{"formula": "triclinic C8H10ClNO", "sg": "P-1", "xc": "HSE06+D3", "mass per unit volume [g cm⁻³]": 1.446, "average nearest-neighbor distance [Å]": 1.165, "length of lattice vector a [Å]": 5.106, "lattice parameter b [Å]": 8.930, "cell parameter along the c axis [Å]": 9.287, "⟨dNN⟩ (Cl site, 2-fold coordination) [Å]": 2.069}